Calculated properties

## α-quartz SiO2 (space group P3221), P on Si's site next to S on O's site, charge 0, spin 1/2, about C1 symmetry, nucleus: Si with 4 O at 1.61 to 1.63 Å, 3.09 Å from the atom with the most spin
r2SCAN on HSE06 geometries results
remark: this charge is never the stable one; the isotropic part lacks core polarization
²⁹Si isotropic hyperfine coupling constant: -17.9 MHz
anisotropic ²⁹Si hyperfine constant b (A∥ = a + 2b): -1.02 MHz

## amorphous InGaZnO₄ with one added Ag atom, charge q = +2, average of all cells
r2SCAN results
remark: a learned potential made the glass
Bader charge of Ag in the initial state of the migration: 0.93 e
net spin moment at the initial site of the migration path: 1 Bohr magnetons
distance from Ag to its nearest atom at the start of migration: 2.10 Å
strain energy of the glass in the initial state of migration: 2.00 eV

## SiH₃Cl adsorbed on the Si-terminated Mo₃Si(110) surface pre-covered by 17.0 O nm⁻², surface cell area 1.35 nm²
rev-vdW-DF2 results
remark: the surface itself rearranges; the layer rearranges into a lower form than its reference; it may split as it lands; the search may have missed a lower arrangement of the layer; may include a further rebuilding of the surface
longest Si-H bond length in the adsorbate: 1.50 Å
d_Si–Cl of the adsorbed species: 2.06 Å

## gas-phase reaction of Rh(hfac)(CO)₂ with Si₂H₆ to give Rh(SiH₃)₂(hfac)(CO)₂, hfac: hexafluoroacetylacetonate
transition-state theory with Eckart tunneling on ωB97M-V//ωB97X-D3(BJ) results
remark: this method missed its lab check on rates; may be far slower at low pressure
log10 of the per-collision reaction probability at 100 °C in the high-pressure limit: -15.0
log10 of the per-collision reaction probability at 200 °C in the high-pressure limit: -13.0
log10 of the per-collision reaction probability at 300 °C in the high-pressure limit: -11.7
log10 of the per-collision reaction probability at 400 °C in the high-pressure limit: -10.7

## O-for-N substitution at an N dangling-bond site back-bonded to two Si, near the Si₃N₄/Si(001) interface, d_int = 0.4 Å (in a-Si₃N₄, from interface #1)
HISS results
remark: one site in one model; the defect moves or rebonds away from this site; not checked against measurements
passivation energy relative to molecular O₂ and N₂, E_F at Si mid-gap, negative when exothermic: -3.74 eV

## gaseous Hf(NHtBu)(OMe)3, name: (tert-butylamido)trimethoxohafnium
binary-encounter-Bethe (BEB) theory on G0W0 levels//ωB97X-D3(BJ) results
remark: not checked against measurements
rate coefficient for ionization by electron impact (Maxwell–Boltzmann distribution, k_BT_e = 2 eV): 8.8e-16 m³/s
rate coefficient for ionization by electron impact (Maxwell–Boltzmann distribution, k_BT_e = 3 eV): 6.9e-15 m³/s
rate coefficient for ionization by electron impact (Maxwell–Boltzmann distribution, k_BT_e = 5 eV): 4.4e-14 m³/s
rate coefficient for ionization by electron impact (Maxwell–Boltzmann distribution, k_BT_e = 10 eV): 2.3e-13 m³/s

## diamond(100)-(2×1):H, one H per dimer carbon atom, etch step (*C)2(*CH)CH + HCl(g) → (*C)(*CH)CHCl + *CH (HCl breaking the C-C back bond), 1.01 nm² surface cell
transition-state theory on HSE06-D3(BJ)//r2SCAN+rVV10 with a ωB97M-V cluster correction results
remark: r2SCAN+rVV10 missed its lab check on barriers
log base 10 of the number of barrier crossings per second per open site from the gas at 25 °C and 1 Torr: -69.5
log base 10 of the number of barrier crossings per second per open site from the gas at 250 °C and 1 Torr: -38.6
log base 10 of the number of barrier crossings per second per open site from the gas at 600 °C and 1 Torr: -22.1
log10 of the elementary-step rate constant in s⁻¹ from the adsorbed state at T = 25 °C: -63.1

## bixbyite In₂O₃ (space group Ia3̄), technetium atom occupying an indium lattice site (TcIn), 6-fold O-coordinated In site, mean distance 2.19 Å, total magnetic moment 1 μB for q = +3 and 2 μB for q = +2
DD-r2SCAN results
offset ΔQ of the potential energy curve minima for charge states +3 and +2: 2.33 amu^½ Å
peak atomic displacement for the +3/+2 charge-state pair: 0.18 Å

## Si₀.₅Ge₀.₅(100) with each dimer bearing OH at its Si end and H at its Ge end, on alternating sides from dimer to dimer along the row, band of the antisymmetric C-H stretch of CH3 bonded to Si (6 modes per cell) at the reacting site after the step O-H* + SiMe3(NMe2) → O-SiMe3* + HNMe2, cell area 1.2 nm²
rev-vdW-DF2 results
remark: one random arrangement of the alloy; the product may have lower forms
intensity-weighted mean harmonic frequency: 3007 cm⁻¹

## interstitial N in the Rh(100) subsurface, N coverage 5.2 atoms/nm² (3 per cell), most weakly bound atom at its most stable site 2.15–4.3 Å below the surface, the rest staying adsorbed
rev-vdW-DF2 results
h_N above the clean-surface top atomic plane: -3.67 Å
d_min(N–Rh): 2.00 Å
shortest distance from this nitrogen atom to another nitrogen atom of the layer: 5.99 Å
AIM atomic charge q_N: -0.83 e

## niobium nitride NbN (space group P6̄m2), vacancy-mediated migration of indium, replacing nitrogen, with a nitrogen-site vacancy as its partner
PBEsol on r2SCAN geometries results
remark: the same calculation in r2SCAN missed its lab check
E_a for diffusion at constant c_v: 2.41 eV

## thermally activated ALD of Mo on molybdenum (321) with a MoO₂(2,4-pentanedionate)2 half-cycle followed by the O₃ half-cycle, doses: 10 Pa for 2 s then 100 Pa for 10 s, with 5 s purges, acac: acetylacetonate
a mean-field microkinetic model on optB88-vdW//rev-vdW-DF2 (worse than guessing on published processes) results
remark: this model missed its lab check; every site acts as a step edge in the model; the precursor already loosens a ligand as it lands; the model has no sink for the precursor's carbon, so any that stays limits growth; saturation is unsure, as dense layers rebuild the surface; no growth of Mo, with solid MoO2 favoured; that may be false, as this functional puts deposition too far uphill
net Mo gain per ALD cycle at a substrate temperature of 100 °C: 0.00 atoms/nm²
net Mo gain per ALD cycle at a substrate temperature of 400 °C: 0.00 atoms/nm²

## Al₂SbAs (space group P4̄m2), iron interstitial defect (Feᵢ), ordered alloy
r2SCAN+rVV10 with HSE06 band edges results
remark: a lower state may be missing; spin-orbit coupling matters here, and is left out; less sure for a partly filled d or f shell
(+/0) defect level above the top of the valence band: 1.12 eV
donor ionization energy (+/0): 0.21 eV

## H-terminated Si(001)-(2×1) slab with both in-plane lattice constants changed by −1.5%, neutral In atom on Si's site, 2.29 nm² supercell
HSE06-D3(BJ)//r2SCAN+rVV10 results
remark: its electronic state is in doubt; its k-points omit Γ, so the gap may be too wide
calculated E_g of the slab (surface states included), In in the sixth atomic layer: 0.37 eV
highest occupied level of the slab (with In in the sixth atomic layer, relative to vacuum): -5.10 eV
lowest unoccupied level of the slab (with In in the sixth atomic layer, relative to vacuum): -4.73 eV
calculated gap of the thin slab with its surface states (with In in the ninth atomic layer): 0.29 eV
highest occupied level of the slab (with In in the ninth atomic layer, relative to vacuum): -5.05 eV
lowest unoccupied level of the slab (with In in the ninth atomic layer, relative to vacuum): -4.76 eV

## CaTiO₃ in the perovskite structure with 4 Bi and 4 Sc substituting for Ca and Ti, respectively, per 8 f.u., one quasi-random supercell, σ = 0, SG Cc, pseudocubic setting a ≤ b ≤ c, one domain, 0 K, clamped (constant strain)
r2SCAN+rVV10 with PBEsol's Born charges and ε∞ results
remark: this method missed its lab check; the perovskite cell's tilts and polarity may come from its cation order; the cell is polar, so this may be a frozen ferroelectric's response; r2SCAN+rVV10 overestimates undoped CaTiO3's permittivity
lowest principal static dielectric constant: 41.9
intermediate principal static dielectric constant: 54.2
largest principal zero-frequency dielectric constant: 54.6

## GaAl7N8 (space group Cm), Ce on Al's site, an ordered alloy, on the 4b site with 4 N neighbours at a mean 1.89 Å
HSE06 results
remark: less sure for a partly filled d or f shell; the host's gap may be too narrow; not checked against measurements
(+/0) defect level above the top of the valence band: 2.56 eV
donor ionization energy (+/0): 2.67 eV

## reaction Ni(CH3N(CH3)CH2CHN(CH3)CH3)Cl2* → NiCl2* + CH3N(CH3)CH2CHN(CH3)CH3* on Ni/Si-terminated NiSi(010) (axes b < a < c)
rev-vdW-DF2 results
remark: this method puts whole depositions too far uphill
reaction energy E_rxn, non-interacting separate adsorbates: -0.99 eV

## zinc selenide ZnSe, rhenium atom occupying a zinc lattice site (ReZn)
r2SCAN results
remark: the spin is unsure
unpaired electron count at charge +3: 2
unpaired electron count at charge +2: 1
unpaired electron count at charge +1: 0.0
m_loc(Re), q = +3, PAW-sphere projection: 1.38 Bohr magnetons
m_loc(Re), q = +2, PAW-sphere projection: 0.74 Bohr magnetons

## MgO (space group Fm-3m), Li on Mg's site next to Li on Mg's site, charge -1, spin 1/2, about C2v symmetry, nucleus: O with 4 Mg at 2.09 to 2.13 Å and 2 Li at 2.33 to 2.34 Å, with the most spin
PBEsol on HSE06 geometries results
remark: HSE06, which gave the structure, may spread the hole too far
a_iso(¹⁷O): -16.5 MHz
¹⁷O anisotropic hfi parameter (A∥ − a)/2: -61.3 MHz
¹⁷O quadrupolar coupling constant C_Q: -7.57 MHz
∫(ρ↑ − ρ↓) dV over the atom's Voronoi cell: 0.416 electrons

## Re-doped In₂O₃ (Ia-3, 9.5×10²⁰ cm⁻³, 3.12% of In sites substituted), periodically repeated neutral dopants, site with 6 O neighbors and point symmetry -3, r2SCAN lattice constants of the pristine host, no SOC
TASK on r2SCAN geometries results
remark: not checked against measurements
calculated band centre of the majority-spin Re d impurity band in the band gap above the VBM: 1.38 eV
calculated lower edge of the majority-spin in-gap Re d band relative to the VBM: 1.19 eV
calculated top of the majority-spin Re d level in the gap above the valence band edge: 1.46 eV
occupancy of the majority-spin Re d-like gap state: 100 %
Re weight of the majority-spin Re d level in the band gap: 64 %

## clean monoclinic HfO₂(001) slab, surface Hf atom (bonded to 6 O; 0.9 Å below the adsorbate-free surface's top heavy atom) beside reacted AlMe2(OiPr) (split into C4H10AlO (on Hf and O) and CH3 (on Hf)), surface concentration Γ = 0.95 nm⁻²
r2SCAN ΔSCF on r2SCAN+rVV10 geometries results
remark: its lab check passed, but had no case like this; the surface is metastable, as it has a lower form; other products may be lower; less sure for a transition metal in a compound
Hf 4f7/2 core-level shift with respect to the substrate line: 0.09 eV
initial-state contribution to the Hf 4f7/2 core-level shift relative to the substrate peak: -0.04 eV
core-hole screening contribution to the Hf 4f7/2 BE shift relative to the substrate signal: 0.13 eV

## amorphous In-Ga-Zn-O (In:Ga:Zn = 1:3:2), O atom (bonded to 1 Ga and 2 Zn; 3.59 Å from the defect) at interstitial H (charge -1; as a hydroxyl; nearest metals Zn at 2.3 Å, Zn at 2.4 Å, Ga at 2.6 Å, In at 2.6 Å and In at 3.0 Å)
r2SCAN results
remark: not checked against measurements; a learned potential made the glass; metals trap two of the electrons, and in HSE06 such forms are almost never as stable as charge +1; without the cell's charged background, about 0.2 eV higher per unit of positive charge; with the core hole its sign may differ
initial-state ΔBE(O 1s) vs. the O mean in the defect-free film: 0.15 eV
initial-state ΔBE(O 1s) vs. the same atom without the defect: 0.41 eV

## the first transition state in the aqueous cleavage of the Si-C bond of SiH-CH2 at a corner of the cage Si4(CH2)6, whose other corners bear H (a cluster model of SiC) by acid hydrolysis with H3O⁺, 3 further explicit waters, etchant at 1 mol/L, dissociative path; at this point: 3 H transfers
ωB97M-V/SMD//B3LYP-D4 results
Si-C WBO (bond to leaving group): 0.59
IAO charge on the central Si atom: 1.26 e
IAO charge q(C) of the leaving atom: -1.08 e

## amorphous As2Se3, reaction As-Se + HF → As-F + H-Se of one molecule with one As-Se bond, at one 2.41 Å bond picked as typical, with the attacked As bonded to 3 Se, and the leaving Se to 2 As at an angle of 94° to the bond
PBE0-D3(BJ) on r2SCAN+rVV10 geometries results
remark: barely checked against measurements; a learned potential made the glass; probably about 0.2 eV too low, to judge by coupled cluster on molecules; the highest of 2 saddles
saddle-point energy (isolated molecule + pristine glass taken as zero): 1.21 eV
activation barrier ΔE‡ referenced to the molecule's most stable precursor state at the bond: 1.57 eV